Calculated properties

Calculations on dissociative electron attachment to gas-phase CF₃CH₂CHF₂ yielding H⁻ and CHF₂CHCF₃ (parent molecule: 1,1,1,3,3-pentafluoropropane) with PBE0-D3(BJ)//ωB97X-D3(BJ) (remark: not checked against measurements) yield a 0 K thermochemical limit for the reaction of 3.69 eV.
Calculations on the gas-phase dissociative electron attachment e⁻ + CrCp2 → CrCp + Cp⁻ with r²SCAN-D4//ωB97X-D3(BJ) (remark: not checked against measurements) yield a 0 K thermochemical limit for the reaction of 2.34 eV.
Calculations on the gas-phase dissociative ionization e⁻ + Hf(OMe)4(PH3) → Hf(OMe)4 + PH3⁺ + 2 e⁻ with B2GP-PLYP-D3(BJ)//ωB97X-D3(BJ) (remark: not checked against measurements) yield a 0 K thermochemical limit for the reaction of 9.86 eV.
Calculations on AlH(NH₂)⁻ formation through loss of neutral NH₂ in DEA to gaseous AlH(NH₂)₂ with CCSD(T)//ωB97X-D3(BJ) (remark: not checked against measurements) yield a 0 K thermochemical limit for the reaction of 3.61 eV.
With B2GP-PLYP-D3(BJ)//ωB97X-D3(BJ), we obtain for the gas-phase dissociative electron attachment e⁻ + nPrCHO → CH2CHO⁻ + C2H5 (parent molecule: butanal) (remark: not checked against measurements) a 0 K thermochemical limit for the reaction of 1.60 eV.
Calculations on the gas-phase dissociative ionization e⁻ + BCl2(NHtBu) → BCl(NHtBu) + Cl⁺ + 2 e⁻ with r²SCAN-D4//ωB97X-D3(BJ) (remark: not checked against measurements) yield a 0 K thermochemical limit for the reaction of 17.97 eV.
Calculations on the gas-phase dissociative electron attachment e⁻ + acnac → CH3C(O)CHC(CH3)NCH2⁻ + H (parent molecule: the neutral radical of the 4-methylamino-3-penten-2-onato ligand) with CCSD(T)//ωB97X-D3(BJ) (remark: not checked against measurements) yield a 0 K thermochemical limit for the reaction of 1.19 eV.
With ωB97M-V//ωB97X-D3(BJ), we obtain for the gas-phase dissociative electron attachment e⁻ + Mg(allyl)2 → Mg(allyl) + allyl⁻ (remark: not checked against measurements) a 0 K thermochemical limit for the reaction of 1.81 eV.